According to PBEsol ΔSCF on r2SCAN geometries, O-site S (S_O) in m-HfO2 (charge +2, on the O site with 3 Hf at 2.04 to 2.14 Å, atom: Hf with 6 O at 2.02 to 2.27 Å and 1 S at 2.49 Å, 2.3 Å from the defect) (remark: such values missed their lab check, which had only other elements; the frozen core may make Hf's shifts 10 to 20% too large) has a binding-energy shift of the Hf 4f photoemission peak from its position in the defect-free material of 0.37 eV.